Simulation summary

[DFT (PBE)] green phase BaDy₂CuO₅: formation energy = -2.69 eV/atom
[PBE+U] FeBr2 in P-3m1: spin moment of Fe = 3.61 μB [experiment: ordered moment 4.4 μB (CdI2 type, for Fe, extrapolated to 0 K)]